Simulation summary

Ru(acac)2(CO)2 adsorbed on Ru(0001) precovered with 15.7 Zn per nm², 1.59 nm² cell, acac: acetylacetonate | optB88-vdW//rev-vdW-DF2 (remark: the same calculation in rev-vdW-DF2 missed its lab check on clean surfaces; it binds differently on the clean surface) | change in adsorption energy from the clean surface (positive if weaker) 2.08 eV
N<sub>2</sub>H<sub>4</sub>(ads) on Rh(211) at a preadsorbed hfac coverage of 1.7 nm⁻², 1.78 nm² cell, hfac: hexafluoroacetylacetonate | rev-vdW-DF2 (remark: this method missed its lab check on clean surfaces; the layer rearranges into a higher form than its reference, and a lower one may exist; the layer has a lower arrangement that the search missed; the search may have missed a lower arrangement of the layer; the clean surface's cell may differ in width) | change in adsorption energy from the clean surface (positive if weaker) -0.61 eV
CH<sub>3</sub>OH on Cp-precovered Ir(111) (1.9 Cp/nm²), 1.61 nm² of surface per periodic cell | RPBE//rev-vdW-DF2 (remark: the same calculation in rev-vdW-DF2 missed its lab check on clean surfaces; the layer has a lower arrangement that the search missed; the clean surface's cell may differ in width; it binds differently on the clean surface) | change in adsorption energy from the clean surface (positive if weaker) 0.02 eV
CH<sub>2</sub>OH on (CH<sub>3</sub>)<sub>3</sub>CN-precovered Mo(110) (2.9 (CH<sub>3</sub>)<sub>3</sub>CN/nm²), 1.75 nm² of surface per periodic cell | rev-vdW-DF2 (remark: this method missed its lab check on clean surfaces; the clean surface's cell may differ in width) | change in adsorption energy from the clean surface (positive if weaker) 0.27 eV